First-principles data

- Hf3W3Al2C4 in P3m1: LDA electronic density of states near the Fermi level (within about 0.4 eV) 0.405 states/eV per atom
- Pb2Si4C3Ge3 in P3m1, #156: PBEsol electronic density of states near the Fermi level (within about 0.4 eV) 0.134 states/eV per atom
- ordered HfTa0.5Nb0.5C2 in C2/m, #12: r2SCAN electronic density of states near the Fermi level (within about 0.4 eV) 0.277 states/eV per atom
- Hf3Nb2Cr3N8 in Pm, +4.5% biaxial strain in the (100) plane, other dimensions held: PBEsol electronic density of states near the Fermi level (within about 0.4 eV) 0.385 states/eV per atom, spin polarisation of the electronic states near the Fermi level 3.72 %, max. atomic spin moment m_s 2.199 μ_B, strain energy E_s 75.60 meV per atom, average of the two in-plane principal stresses (tension taken as positive) 23.16 GPa
- PdRuFe4 in Cmme, +1.2% biaxial strain in the (001) plane: PBE electronic density of states near the Fermi level (within about 0.4 eV) 0.984 states/eV per atom, spin polarisation of the electronic states near the Fermi level -16.02 %, max. atomic spin moment m_s 2.764 μ_B, average of the two in-plane principal stresses (tension taken as positive) 3.800 GPa
- MgRuO3 in Pnma: PBE electronic density of states near the Fermi level (within about 0.4 eV) 0.731 states/eV per atom, spin polarisation of the electronic states near the Fermi level -3.88 %, max. atomic spin moment m_s 0.091 μ_B, structural energy difference relative to the R-3 form 4.55 meV per atom
- VMo3Ge4Si4 in Imm2, #44, ε_biax = -1.2% in the (001) plane: PBEsol electronic density of states near the Fermi level (within about 0.4 eV) 0.297 states/eV per atom
- thiospinel CuRh4FeS8: LDA electronic density of states near the Fermi level (within about 0.4 eV) 0.485 states/eV per atom, spin polarisation of the electronic states near the Fermi level -7.76 %, max. atomic spin moment m_s 2.623 μ_B
- ordered Ta0.5Nb0.5C in C2/m, #12, C2/m configuration: TPSS electronic density of states near the Fermi level (within about 0.4 eV) 0.337 states/eV per atom
- MoRu2IrO8 in Pmmm, #47: SCAN (remark: doubtful) electronic density of states near the Fermi level (within about 0.4 eV) 0.376 states/eV per atom, spin polarisation of the electronic states near the Fermi level -7.37 %, max. atomic spin moment m_s 1.079 μ_B
- ordered Hf0.5Zr0.5Mo2N3 in P3m1, #156, ε_biax = +0.8% in the (0001) plane: PBE electronic density of states near the Fermi level (within about 0.4 eV) 0.403 states/eV per atom, strain energy E_s 2.168 meV per atom, average of the two in-plane principal stresses (tension taken as positive) 4.264 GPa
- Mn3NiN in P-4m2: rSCAN electronic density of states near the Fermi level (within about 0.4 eV) 0.499 states/eV per atom, max. atomic spin moment m_s 3.247 μ_B
- TaMoSe4 in P-3m1: r2SCAN+rVV10 electronic density of states near the Fermi level (within about 0.4 eV) 0.334 states/eV per atom
- PdCo in R-3m, #166: r2SCAN (remark: not the ground state) electronic density of states near the Fermi level (within about 0.4 eV) 1.233 states/eV per atom, max. atomic spin moment m_s 2.094 μ_B; vs experimental value: PdCo (phase not stated): ordered moment = 2 μB (for Co, neutron diffraction)
- HfZrN2 in C2/m, +3% uniaxial strain along [100], other dimensions held: PBE electronic density of states near the Fermi level (within about 0.4 eV) 0.328 states/eV per atom, strain energy E_s 13.41 meV per atom, σ_uniaxial (tensile > 0) 11.95 GPa
- AgCuAs2S2 in Pmn21, -2% biaxial strain in the (010) plane: TPSS electronic density of states near the Fermi level (within about 0.4 eV) 0.075 states/eV per atom
- Ti3NbO8 in P2/m, #10, ε_biax = +1.5% in the (100) plane: GFN1-xTB (tight binding) electronic density of states near the Fermi level (within about 0.4 eV) 0.343 states/eV per atom, strain energy E_s 3.160 meV per atom, average of the two in-plane principal stresses (tension taken as positive) 3.521 GPa
- ordered ZrS1.5Te0.5 in Pmn21, #31, ε_biax = -1% in the (010) plane: rev-vdW-DF2 (remark: doubtful) electronic density of states near the Fermi level (within about 0.4 eV) 0.381 states/eV per atom
- Ru2Ir3Si10 in I4/mmm: SCAN electronic density of states near the Fermi level (within about 0.4 eV) 0.433 states/eV per atom
- CuZn7O8 in Amm2, #38: AM05 (remark: doubtful: the run may have ended in a false, metastable or unconverged electronic or spin state) electronic density of states near the Fermi level (within about 0.4 eV) 0.249 states/eV per atom, max. atomic spin moment m_s 0.000 μ_B
- HfSiCSn in P3m1, #156: rVV10 electronic density of states near the Fermi level (within about 0.4 eV) 0.520 states/eV per atom
- Li13Al5 in P-3m1, #164: r2SCAN electronic density of states near the Fermi level (within about 0.4 eV) 0.342 states/eV per atom
- TaWMo2Se8 in Pmm2, +2.4% biaxial strain in the (010) plane: optB88-vdW (remark: doubtful) electronic density of states near the Fermi level (within about 0.4 eV) 0.262 states/eV per atom
- ordered Si2.5Ge0.5Sb4 in Pm, #6: LDA electronic density of states near the Fermi level (within about 0.4 eV) 0.315 states/eV per atom
- ordered PtS0.25SeTe0.75 in Cm, #8, ε_biax = +2.4% in the (001) plane: r2SCAN+D3(BJ) electronic density of states near the Fermi level (within about 0.4 eV) 0.242 states/eV per atom, strain energy E_s 8.432 meV per atom, average of the two in-plane principal stresses (tension taken as positive) 2.488 GPa
- Cu2NiSe3 in P-6m2, #187: PBE electronic density of states near the Fermi level (within about 0.4 eV) 0.665 states/eV per atom, spin polarisation of the electronic states near the Fermi level -15.14 %, max. atomic spin moment m_s 0.417 μ_B
- Ta3Nb4C7 in C2/m, #12, lattice fixed to that of Ta3Nb4N7: PBEsol electronic density of states near the Fermi level (within about 0.4 eV) 0.317 states/eV per atom
- Ti2CoNi3Si6 in Amm2, #38: r2SCAN electronic density of states near the Fermi level (within about 0.4 eV) 0.287 states/eV per atom
- Ga5AlN5P in P3m1, #156, pressure: 8 GPa: PBEsol electronic density of states near the Fermi level (within about 0.4 eV) 0.057 states/eV per atom
- Nb3TiC3Si in P3m1, #156: LDA electronic density of states near the Fermi level (within about 0.4 eV) 0.393 states/eV per atom
- PtNi2GeSi2 in Pmm2, at 16 GPa: r2SCAN electronic density of states near the Fermi level (within about 0.4 eV) 0.234 states/eV per atom
- HfW3Se8 in P1, #1: SCAN electronic density of states near the Fermi level (within about 0.4 eV) 0.478 states/eV per atom